Computed values

Q: What does GGA-PBEsol give for the band of the antisymmetric Si-C stretch of CH3 bonded to Si (mixed with the symmetric Si-N stretch of NH bonded to two Si; the higher in wavenumber of 2 such; one mode per cell) at the reacting site after the step N-H* + SiMe3(NMe2) → N-SiMe3* + HNMe2 on α-cristobalite SiO2(101) surface with 4.9 NH2/nm² (1.6 nm² surface cell) (remark: such values missed their lab check in r2SCAN+rVV10; one of several forms of this termination; the product may have lower forms)?
A: The harm. freq. is 711 cm^-1.

Q: What does HSE06 at r²SCAN's lattice give for a Si–Si defect pair (Si_{Al}–Si_{Al}) in alpha-Al2O3 (charge -2, C3 symmetry, local vibrational mode: the highest of 2, 2-fold degenerate) (remark: its lab check passed, but had no case like this)?
A: The harm. freq. is 985 cm^-1.

Q: What does r²SCAN give for C on O's site next to Ti on In's site in bixbyite In2O3 [Ia-3] (charge +1, C1 symmetry, local vibrational mode: the 2nd highest of 2) (remark: its lab check passed, but had no case like this)?
A: The harm. freq. is 685 cm^-1, the harmonic LVM frequency (defect carbon as ¹³C instead of ¹²C) is 672 cm^-1 and the harmonic LVM frequency with one ¹⁶O located 1.51 Å from the defect C replaced by ¹⁸O is 673 cm^-1.

Task: estimate the GGA-PBEsol result for the band of the C-H stretch of CH bonded to two C and Ru (4 modes per cell) at the reacting site after the step C5H5* → C5H4* + H* (earlier: Cp is adsorbed alone) on pristine Ru(0001) (1.0 nm² surface cell) (remark: such values missed their lab check in r2SCAN+rVV10; the product may have lower forms).
Answer: intensity-weighted average harmonic wavenumber 3087 cm^-1

Task: estimate the PBEsol at r²SCAN's lattice result for a F–C defect pair (F_{O}–C_{O}) in ferroelectric orthorhombic HfO2 (charge +1, at a 3-fold site of O, C1 symmetry, local vibrational mode: the only one, an asymmetric Hf-C-Hf stretch) (remark: its lab check passed, but had no case like this; the structure may be metastable in r2SCAN; may lie within the host's longitudinal optical band).
Answer: ω_harm (96-site cell, 1 k-point) 812 cm^-1

Q: What does rev-vdW-DF2 give for the band of the umbrella of CH3 bonded to Ir (one mode per cell) at the reacting site before the step Me* + H* → CH4 (earlier: CH4 dissociates at a bond to H) on bare Ir(111) (1.0 nm² cell) (remark: such values missed their lab check in r2SCAN+rVV10)?
A: The harm. freq. is 1170 cm^-1.

Task: estimate the rev-vdW-DF2 result for the band of the C-H stretch of CH3 bonded to N (the lower in wavenumber of 2 such; 2 modes per cell) at the reacting site before the step NMe2* + H* → HNMe2 (earlier: HNMe2 dissociates at a bond to H) on bare Mo(110) (1.1 nm² cell) (remark: such values missed their lab check in r2SCAN+rVV10).
Answer: intensity-weighted average harmonic wavenumber 2784 cm^-1

Q: What does r²SCAN+rVV10 give for a gain peak (mostly the symmetric C-H stretch of CH3 bonded to Si) in the infrared difference spectrum (after less before, reacting groups only, field normal to the surface, 20 cm-1 line width) of the step Ga(CH3)3(g) → Ga(CH3)2* + CH3* (at two bonded surface atoms (bare Si and bare Si)) on otherwise H-covered Si(110) (1.3 nm² cell) (remark: the product may have lower forms)?
A: The harm. freq. is 3005 cm^-1.

Task: estimate the r²SCAN+rVV10 result for a gain peak (mostly the Si-H stretch of SiH2 bonded to two O; the lower in wavenumber of 2 such) in the infrared difference spectrum (after less before, reacting groups only, field normal to the surface, 20 cm-1 line width) of the step O-H* + O-SiH2(NHtBu)* → (O)2SiH2* + tBuNH2 (earlier: SiH2(NHtBu)2 binds at O-H and loses NHtBu as tBuNH2) on amorphous InGaZnO4 surface carrying 6.9 × 10¹⁴ OH/cm² (1.2 nm² surface cell) (remark: such values missed their lab check in r2SCAN+rVV10; one small patch, and a learned potential made the glass; the product may have lower forms).
Answer: harm. freq. 2112 cm^-1

Q: What does r²SCAN give for a H–H defect pair (H_{i}–H_{i}) in AlAs (charge 0, nearly D2d symmetry, local vibrational mode: the highest of 3, mainly a stretch of H-H)?
A: The harm. freq. is 3949 cm^-1, the ω_harm (64-site cell, 1 k-point) is 3967 cm^-1 and the harmonic frequency with both H atoms of the defect replaced by D is 2794 cm^-1.

Task: estimate the GGA-PBEsol result for the band of the antisymmetric As-H stretch of AsH2 bonded to Si (one mode per cell) at the reacting site after the step AsH3(g) → AsH2* + H* (at the two atoms of one dimer (bare Si and bare Si)) on clean Si0.25Ge0.75(001)(2×1) (2.5 nm² surface cell) (remark: the product may have lower forms).
Answer: harm. freq. 2078 cm^-1

Q: What does HSE06 give for a N-for-S substitution (N_{S}) in 2H-WS2 [#194] (2H polytype, at the measured lattice, charge -1, C3v symmetry, local vibrational mode: the 3rd highest of 3, mostly of atoms other than the defect's N, in a phonon gap) (remark: its lab check passed, but had no case like this)?
A: The harm. freq. is 207 cm^-1.